Computed values

[r²SCAN] PbFCl-type NdSF(100) slab, 5.8 Å film (remark: doubtful: the cell isn't fully relaxed): E_vac − E_CBM = 4.6 eV